Calculated properties

amorphous InGaZnO4 (cooled at 3 K/ps), O atom (bonded to 1 In and 2 Ga; 2.77 Å from the defect) at interstitial H (charge -1; as a hydroxyl; nearest metals Ga at 2.4 Å, In at 2.7 Å, Ga at 2.7 Å, In at 2.9 Å and Ga at 3.2 Å); LAK on r2SCAN geometries (remark: such values missed their lab check; a learned potential made the glass; it may ionize in a larger cell; metals trap two of the electrons, and in HSE06 such forms are almost never as stable as charge +1); C_Q (e²qQ/h) of ¹⁷O: 5.66 MHz